Within HSE06@PBE, the (001) surface of open-framework Si (Si24) (Cmcm) (6.4 Å film, hydrogen-capped) is found to have a calculated energy gap of 1.35 eV. As measured, bulk Si (open-framework Si24, Cmcm) has a band gap of 1.3 eV (quasidirect).
Mg2MnSe3 (#12) was studied in PBEsol, where its calculated largest eigenvalue gap in the neighborhood of the Fermi level equals 0.925 eV and its calculated energy of the lowest unoccupied state relative to the highest occupied state equals 0.925 eV.
A neutral H interstitial in AlVC2 (P63mc) (32-atom cell) was studied in LDA, where its calculated energy of the lowest unoccupied state relative to the highest occupied state equals 0.000 eV.
Within PBEsol, a Si dopant on an Al site in Sc4InAl2GaN8 (#10) (1/4 substitution) is found to have a cell length a of 5.407 angstrom, a cell parameter along the b axis of 3.075 angstrom, a cell parameter along the c axis of 10.29 angstrom and a volumetric strain based on volume per atom of 0.544 %.
The (100) surface of Mg4ZnS5 (#12) (film thickness 5.3 Å) was studied in vdW-DF-cx, where its CBM depth below vacuum equals 3.36 eV.
Within rev-vdW-DF2, an O dopant on a N site (next to 6 Hf) in Hf3Zr2N5 (#166) (dopant: O, 6.67%) is found to have a DOS within ~0.4 eV of EF of 0.316 states/eV per atom.
Al6Ga2P7Sb (#8) was studied in PBE+D3(BJ), where its orientationally averaged effective hole mass (harmonic average) equals 0.298 mₑ and its energy of mixing ΔE_mix (reference states: Ga8P7Sb and Al8P7Sb, both in space group Cm) equals 1.252 meV atom⁻¹.
A neutral Zn-site vacancy (next to 4 Te) in Zn4SeTe3 (#115) (periodic cell with 32 atoms) was studied in PBEsol, where its average outward breathing displacement of the defect's nearest neighbours equals -0.217 angstrom and its maximum host-atom displacement Δr_max equals 0.224 angstrom.